DFT results

r²SCAN run on Cr2CdSe3S (Imm2) finished: mean atoms-in-molecules (AIM) basin volume for Cd = 21.2 Å3, mean atoms-in-molecules (AIM) basin volume for Cr = 10.7 Å3, mean atoms-in-molecules (AIM) basin volume for Se = 28.1 Å3, mean atoms-in-molecules (AIM) basin volume for S = 25.2 Å3